carborundum (No. 216), Nb on Si's site at the C core of the 90° Shockley partial, Burgers vector 1/6⟨112⟩, line along ⟨110⟩, glide plane (111), core structure: glide set, with the double-period reconstruction, one defect per 12.3 Å of line
functional: r²SCAN
Nb nearest-neighbour distance at the dislocation core (q = +1): 2.00 angstrom
q_Löwdin(Nb) at the dislocation core, defect charge q = +1: 1.22 e
core-centre distance of the minimum-energy site, charge +1: 0.7 angstrom
excess Voronoi volume of its most stable site in the clean dislocation core, for charge state +1: 5.1 %

elemental silicon (No. 227), Nb on Si's site at the Lomer edge dislocation, Burgers vector 1/2⟨110⟩, line along ⟨110⟩, glide plane (001), core structure: 5/7 ring, one defect per 15.4 Å of line
functional: r²SCAN
remark: the crystal between the cell's cores is strongly sheared
Nb nearest-neighbour distance at the dislocation core (q = 0): 2.50 angstrom
q_Löwdin(Nb) at the dislocation core, defect charge q = 0: 0.48 e
local magnetic moment of Nb at the dislocation core, charge state 0 (Hirshfeld partitioning): 0.63 Bohr magnetons
core-centre distance of the minimum-energy site, charge 0: 4.3 angstrom
excess Voronoi volume of its most stable site in the clean dislocation core, for charge state 0: 1.9 %